First-principles data

Task: estimate the r2SCAN+rVV10 result for a T-phase (P4mm) PbZr0.5Ti0.5O3 (001) layer between two grounded Rh (001) contacts (16 cation planes thick, ending in (Zr,Ti)O2 below and PbO above, ordered alloy, fcc Rh strained to fit the film, single domain, polarized away from the top interface, planes counted from the interface that the polarization points away from) (remark: not checked against measurements; the electrode is strained by up to 6.0%; an interface reacted).
Answer: Bader charge averaged over the cations in cation plane 13 1.40 e, Bader charge averaged over the cations in cation plane 14 2.46 e, Bader charge averaged over the cations in cation plane 15 1.39 e and Bader charge averaged over the cations in cation plane 16 2.26 e